DFT results

* ZnGaInO4 (P2/m, monoclinic), zinc–gallium complex (ZnGa–GaZn), cation-ordered cell, minimum-energy defect configuration for every charge state: r2SCAN meta-GGA (remark: not checked against measurements) relaxation volume of the defect with charge 0 0.4 Å³, strain derivative of the formation energy in charge state 0 under tensile biaxial strain in the (001) plane 9 meV/%, formation energy change per unit tensile strain under [100] uniaxial stress, defect charge 0 17 meV/%
* gaseous ZnEt(tBu), name: (tert-butyl)(ethyl)zinc: r2SCAN-D4//ωB97X-D3(BJ) (remark: not checked against measurements) first adiabatic ionization energy 7.28 eV
* amorphous SiO2 with 4.1×10¹⁴ OH/cm², reaction [C2H3O2]* + Hf(OtBu)4 → OtBu* + [C2H3O2]Hf(OtBu)3 (Hf(OtBu)4 = tetrakis(tert-butoxo)hafnium) at a full inhibitor layer of acetic acid (bound by AcOH + OH* → C2H3O2* + H2O; 3.4 per nm²), surface cell area 1.45 nm²: rev-vdW-DF2//r2SCAN+rVV10 (remark: not checked against measurements; one patch of a glass that a learned potential made; the slab has a lower form) ΔEr for forming the adsorbed products from the non-interacting reactants -0.94 eV, ΔEr for non-interacting reactants going to non-interacting products -0.12 eV
* Cl-terminated Si(100)-(2×1) (one Cl per dimer atom), etch step (*Si)2(*SiCl)SnCl + Cl2(g) → (*Si)(*SiCl)SnCl2 + *SiCl (Cl2 breaking the Sn-Si back bond; Sn in place of the reacting Si atom), cell area 1.18 nm²: r2SCAN+rVV10 (remark: this method missed its lab check on barriers; a higher saddle may lie on the way; a lower path may exist) E_act (adsorbed reactants → TS) 0.50 eV, ΔETS vs. isolated reactants 0.28 eV, ΔE‡_rev 1.93 eV, overall Ea (max. rise from any state to a later state) 0.50 eV
* Mo (Im-3m, cubic), self-supporting film (orientation (111), thickness 0.73 nm), slab of 8 atomic layers, ordered F adlayer (5.8 atoms/nm²) on the top surface, 300 K, transport along [10-1]: r2SCAN meta-GGA (remark: not checked against measurements) conductance per unit width in the ballistic limit (Fermi energy shifted by -0.2 eV) 5.89 G₀/nm, conductance per unit width in the ballistic limit (Fermi energy shifted by -0.1 eV) 6.07 G₀/nm, conductance per unit width in the ballistic limit (Fermi energy shifted by +0.1 eV) 4.72 G₀/nm, conductance per unit width in the ballistic limit (Fermi energy shifted by +0.2 eV) 3.29 G₀/nm
* hydroxylated monoclinic HfO2(-111), with 2.3 terminal OH and 2.3 bridging OH per nm², reaction Hf(NMe2)4 → HfC6H18N3* + C2H6N(H)* (in which the surface's O-H bond parts, with what it took from the surface in brackets; Hf(NMe2)4 = tetrakis(dimethylamido)hafnium), 1.31 nm² cell: rev-vdW-DF2//r2SCAN+rVV10 (remark: r2SCAN+rVV10 missed its lab check on barriers) surface reaction barrier starting from the adsorbed state 0.95 eV, saddle-point energy relative to the isolated reactants -1.45 eV
* clean Ru(0001) surface, reaction [C4H11O3P]* + Ru(chd)(CO)3 → [C4H11O3P]Ru(chd)(CO)2* + CO (Ru(chd)(CO)3 = tricarbonyl(1,3-cyclohexadiene)ruthenium) at a full inhibitor layer of butylphosphonic acid (bound by BuPO3H2 → PC4H10O3* + ½ H2; 5.7 per nm²), A = 1.57 nm², P = 10 Pa: transition-state theory on rev-vdW-DF2//r2SCAN+rVV10 (remark: not checked against measurements; from a constrained structure, not a true saddle; the final products' energy is unknown; the reference layer relaxed to a lower form; with estimated vibrations) log10 of net reaction events per site per second at 150 °C, disregarding competing reactions -93.2, log10 of net reaction events per site per second at 250 °C, disregarding competing reactions -76.2, log10 of net reaction events per site per second at 350 °C, disregarding competing reactions -64.5
* amorphous Si3N4 film surface with NH2 and NH site densities of 4.3 and 4.3 nm⁻², respectively, reaction [CH3O3S]* + Mo(CO)6 → [CH3O3S]Mo(CO)5* + CO at a full inhibitor layer of methanesulfonic acid (bound by MeSO3H + NH2* → CH3SO3* + NH3; 3.4 per nm²), less one molecule per cell,, A = 1.16 nm², P = 10 Pa: transition-state theory on HSE06-D3(BJ)//r2SCAN+rVV10 (remark: not checked against measurements; its edge-sharing tetrahedra may be unusually reactive; one patch of a glass that a learned potential made; the slab has a lower form; with estimated vibrations) kB T² d ln k/dT for the reaction from the adsorbed state at 250 °C 1.65 eV, log10(k/s⁻¹) from the adsorbed state at 250 °C -3.1, log10 of the rate constant of the reverse reaction in s⁻¹ at 250 °C 9.8, log10 of the reactive uptake coefficient at 250 °C -13.1